Computed values

Task: estimate the PBE0 result for CsO3RbSi (space group C2/m, No. 12).
Answer: optical permittivity ε_opt 2.48, lowest Γ-point optical vibrational wavenumber -10 cm^-1 and highest optical phonon frequency for q → 0 including the nonanalytic term 1087 cm^-1

Q: What does HISS give for AsRhS (space group P2_13, No. 198)?
A: The calculated bandgap energy Eg from HISS is 2.34 eV and the calculated HISS minimum direct gap minus fundamental gap is 0.34 eV.
When AsRhS (phase not stated) is measured, the band gap is 1.2 eV.

Q: What does r2SCAN+DMFT at 600 K with no U on the anions, paramagnetic, at long wavelengths give for TiNbO4 (space group Pc) (double counting: following, bands: r2scan, kelvin: 600, wavelength: 633)?
A: The DMFT refractive index n in the long-wavelength limit is 2.53.

Q: What does HSE06 give for HfW2O8 (hafnium tungstate) (space group P-3m1, No. 164)?
A: The calculated lowest direct bandgap is 5.25 eV.